DFT results

Task: estimate the transition-state theory on r²SCAN+rVV10 (no better than guessing on published processes) result for the initial uptake of MoCl5 after the inhibitor 3-hexyne (100 Pa; a full layer wherever it stays) on bare Mo(110) vs. a-SiO₂ (4.1 OH/nm²) (partial pressure of the precursor: 10 Pa) (remark: this method missed its lab check on sticking probabilities; first steps on ideal surfaces, not a film's selectivity; one patch of a glass that a learned potential made; the slab has a lower form; this approach missed its lab check on selectivity; uptake on Mo(110) is rough; uptake on SiO2 may be too low).
Answer: log10[uptake rate on Mo(110) / uptake rate on SiO₂] at 250 °C 1.0